Simulation summary

Sn₃VBr₈ in #166 by r²SCAN+U+rVV10 → sizes of spin moments (with spin-orbit coupling, V) 2.61 μB